Simulation summary

At the DFT (r2SCAN) level, Y2Ag2Al in #71 shows an electrons per atom (filled shells, Y 4d) of 2.0, a band centre from the Fermi level (filled shells, Y 4d) of -1.93 eV, an electrons per atom (filled shells, Ag 4d) of 9.7, a band centre from the Fermi level (filled shells, Ag 4d) of -5.59 eV, an electrons per atom (filled shells, Al 3p) of 2.8 and a band centre from the Fermi level (filled shells, Al 3p) of -2.21 eV.
At the r²SCAN+U level, NaPuWO4(SeO4) in #82 shows an electrons per atom (filled shells, Se 4p) of 1.4, a band centre from the valence band top (filled shells, Se 4p) of -8.05 eV, an electrons per atom (filled shells, O 2p) of 4.8 and a band centre from the valence band top (filled shells, O 2p) of -4.49 eV.
At the DFT (r2SCAN) level, BiHfTaO6 in #163 shows an electrons per atom (filled shells, Bi 6s) of 1.8, a band centre from the valence band top (filled shells, Bi 6s) of -8.66 eV, an electrons per atom (filled shells, Bi 6p) of 1.1, a band centre from the valence band top (filled shells, Bi 6p) of -4.68 eV, an electrons per atom (filled shells, Hf 5d) of 1.7 and a band centre from the valence band top (filled shells, Hf 5d) of -4.19 eV.
At the DFT (r2SCAN) level, Mg5Au4Ga in #123 shows an electrons per atom (filled shells, Au 5d) of 9.8, a band centre from the Fermi level (filled shells, Au 5d) of -5.08 eV, an electrons per atom (filled shells, Ga 4s) of 1.6, a band centre from the Fermi level (filled shells, Ga 4s) of -6.12 eV, an electrons per atom (filled shells, Ga 4p) of 3.0 and a band centre from the Fermi level (filled shells, Ga 4p) of -3.07 eV.
According to DFT (r2SCAN), Ca3Bi2O7 in #36 has an electrons per atom (filled shells, Bi 6s) of 1.4, a band centre from the Fermi level (filled shells, Bi 6s) of -9.20 eV, an electrons per atom (filled shells, Bi 6p) of 1.3, a band centre from the Fermi level (filled shells, Bi 6p) of -5.02 eV, an electrons per atom (filled shells, O 2p) of 5.1 and a band centre from the Fermi level (filled shells, O 2p) of -3.22 eV.
According to DFT (r2SCAN), Ni12SnSb3 in #123 has an electrons per atom (filled shells, Sb 5s) of 1.6, a band centre from the Fermi level (filled shells, Sb 5s) of -11.13 eV, an electrons per atom (filled shells, Sb 5p) of 3.5 and a band centre from the Fermi level (filled shells, Sb 5p) of -5.53 eV.
According to DFT (r2SCAN), LuNpPO in Pmc21 has an electrons per atom (filled shells, Lu 5d) of 1.7, a band centre from the Fermi level (filled shells, Lu 5d) of -3.60 eV, an electrons per atom (filled shells, Lu 4f) of 14, a band centre from the Fermi level (filled shells, Lu 4f) of -5.35 eV, an electrons per atom (filled shells, Np 6d) of 1.9 and a band centre from the Fermi level (filled shells, Np 6d) of -3.70 eV.
According to DFT (r2SCAN), TiPd8Zn2 in #12 has an electrons per atom (filled shells, Ti 3d) of 2.6, a band centre from the Fermi level (filled shells, Ti 3d) of -2.69 eV, an electrons per atom (filled shells, Pd 4d) of 9.4, a band centre from the Fermi level (filled shells, Pd 4d) of -2.95 eV, an electrons per atom (filled shells, Zn 3d) of 10 and a band centre from the Fermi level (filled shells, Zn 3d) of -7.25 eV.
According to DFT (r2SCAN), Rh4IrGa5 in #123 has an electrons per atom (filled shells, Rh 4d) of 8.4, a band centre from the Fermi level (filled shells, Rh 4d) of -3.31 eV, an electrons per atom (filled shells, Ir 5d) of 8.1, a band centre from the Fermi level (filled shells, Ir 5d) of -3.68 eV, an electrons per atom (filled shells, Ga 4s) of 1.0 and a band centre from the Fermi level (filled shells, Ga 4s) of -8.43 eV.
According to r²SCAN+rVV10, Sr3Ge2P4 in P21/c has an electrons per atom (filled shells, Ge 4s) of 1.3, a band centre from the valence band top (filled shells, Ge 4s) of -9.30 eV, an electrons per atom (filled shells, Ge 4p) of 2.5, an electrons per atom (filled shells, P 3p) of 4.3 and a band centre from the valence band top (filled shells, P 3p) of -1.89 eV.
According to r²SCAN+U, CaMnO3 in #148 has an electrons per atom (filled shells, Mn 3d) of 4.8, a band centre from the valence band top (filled shells, Mn 3d) of -3.39 eV, an electrons per atom (filled shells, O 2p) of 5.1 and a band centre from the valence band top (filled shells, O 2p) of -2.17 eV.
At the DFT (r2SCAN) level, Sr2ScSbO6 in P21/c shows an electrons per atom (filled shells, O 2p) of 5.2 and a band centre from the valence band top (filled shells, O 2p) of -1.77 eV.